iPrOH adsorbed on Si(111), with one Cl on each top Si atom, molecular adsorption, coverage 0.87 nm⁻² | r2SCAN+rVV10 | deformation energy of the substrate 0.00 eV | adsorbate strain energy (distortion/interaction analysis) 0.00 eV | interaction energy (E_int) of the distorted fragments, adsorbate and surface -0.27 eV | nonlocal dispersion contribution to the adsorption energy -0.18 eV
PtAl2 (platinum dialuminide) [Fm-3m], CaF2-type, under uniaxial tensile stress along [221] | PBEsol (remark: past the first instability in r2SCAN) | true stress at 27.5% tensile strain 18.8 GPa | true stress at 30% tensile strain 18.9 GPa | true stress at 32.5% tensile strain 18.2 GPa
free-standing (100)-oriented film of polar orthorhombic HfO2 (Pmn21, 8 cation layers thick), top and bottom surfaces each with 2 H2O added per 39 Å², Miller indices of the 3.4 × 5.1 × 3.8 Å cell | r2SCAN+rVV10 (remark: this method missed its lab check) | surface formation energy (mean of both faces, relative to the crystal and free H2O at 0 K) 0.43 J m-2 | ΔE_ads per H2O vs. the bare slab (exothermic if negative) -2.145 eV
4H-silicon carbide, manganese substitutional on silicon, 4H structure, k site of the Si sublattice, defect charge -1, 4 unpaired spins, scattering by free electrons and holes omitted, mean over crystal directions | HSE06 (partly with r2SCAN force constants) + T-matrix and Boltzmann transport (remark: the same calculation in r2SCAN missed its lab check on dopants that give free carriers; the defect's scattering is probably a little low; leaves out scattering by the defect's spin or reorientation; rough, as it's largely extrapolated to long waves; rough, as its electronic state depends on the k-points) | phonon thermal conductivity at room temperature and a defect density of 1 × 10²¹ cm⁻³ 69.1 W/(m·K)